First-principles data

| crystal | space group | system | method | result | experiment |
|---|---|---|---|---|---|
| HfTaTe4 | P2/m | - | rev-vdW-DF2 | a-axis length 6.583 Å; b lattice parameter 3.793 Å; lattice constant c 6.744 Å; mass per unit volume 8.578 g/cm^3; mean NN distance 2.827 Å; ∠(a, c) of the conventional cell 90.03 deg | - |
| zincblende gallium bismuthide | - | - | r2SCAN | a-axis length 6.353 Å | - |
| TiSi4C5 | R3m | substitutional N impurity at the C site (NC) (site 4 of 5), x_N = 6.67% | PBEsol | a-axis length 3.093 Å; lattice constant c 38.98 Å; mean distance between the dopant and its 4 nearest neighbours 1.940 Å; volumetric strain based on volume per atom -0.623 % | - |
| ordered W0.25Mo0.75 | P2/m | - | PBEsol | a-axis length 2.715 Å; b lattice parameter 4.443 Å; lattice constant c 5.204 Å; mass per unit volume 12.67 g/cm^3; mean NN distance 2.713 Å; mean nearest-neighbour (NN) distance of molybdenum for a coordination number of 8 2.717 Å | - |
| monoclinic indium monoselenide | C2/m | - | PBE+D3(BJ) | a-axis length 11.87 Å; b lattice parameter 4.136 Å; lattice constant c 4.496 Å; mass per unit volume 6.235 g/cm^3; mean NN distance 2.686 Å; ∠(a, c) of the conventional cell 110.8 deg | InSe (phase not stated): density = 5.55 g/cm³ |
| titanium niobium nitride (TiNbN2) | I4_1/amd | substitutional S impurity at the N site (SN), x_S = 6.25% | PBEsol | a-axis length 4.343 Å; lattice constant c 8.715 Å; mean distance between the dopant and its 6 nearest neighbours 2.384 Å; volumetric strain based on volume per atom 3.487 % | - |
| ordered Sn0.25Ge0.375Si0.375 | P3m1 | substitutional Ga impurity at the Si site (GaSi) (site 3 of 3), substitution level 1/12 | LDA | a-axis length 4.050 Å; lattice constant c 13.41 Å; mean distance between the dopant and its 4 nearest neighbours 2.438 Å; volumetric strain based on volume per atom 0.052 % | - |
| In3P2As | C2221 | - | PBE | a-axis length 6.036 Å; b lattice parameter 18.09 Å; lattice constant c 6.034 Å; mass per unit volume 4.853 g/cm^3; mean NN distance 2.598 Å; mean nearest-neighbour (NN) distance of arsenic for a coordination number of 4 2.661 Å | - |
| hafnium zirconium titanium nitride (Hf2ZrTi2N5) | I4/mmm | substitutional O impurity at the N site (ON) (next to 4 Hf, 1 Ti and 1 Zr), x_O = 4% | PBE | a-axis length 3.153 Å; lattice constant c 22.27 Å; mean distance between the dopant and its 6 nearest neighbours 2.315 Å; volumetric strain based on volume per atom 0.101 % | - |
| sodium bismuth oxide (Na3BiO4) | I-42m | - | r2SCAN | a-axis length 5.158 Å; lattice constant c 10.12 Å; mass per unit volume 4.216 g/cm^3; mean NN distance 2.115 Å; shortest interatomic distance d_min 2.004 Å | - |
| lanthanum manganese iron germanide (LaMnFeGe2) | I-4m2 | - | PBE | a-axis length 4.092 Å; lattice constant c 10.76 Å; mass per unit volume 7.277 g/cm^3; mean NN distance 2.581 Å; shortest interatomic distance d_min 2.424 Å | - |
| MgCdS2 | P3m1 | P substituting for S (next to 1 Cd and 3 Mg), 1 in 18 | r2SCAN | a-axis length 4.117 Å; lattice constant c 6.577 Å; mean distance between the dopant and its 4 nearest neighbours 2.556 Å; volumetric strain based on volume per atom 0.542 % | - |